{"formula": "cubic AuCa2Sb", "sg": "No. 225", "xc": "HSE06 with spin-orbit coupling", "HSE06 band gap including spin–orbit coupling [eV]": 0.11, "signed inversion gap at the HSE06 level (positive if normal, negative if inverted) [eV]": 0.11}